Simulation summary

Calculations on UAcRa$_2$O$_6$ (Fm$\bar{3}$m, #225) with HSE yield a computed direct gap E$_g$^dir of 3.39 eV.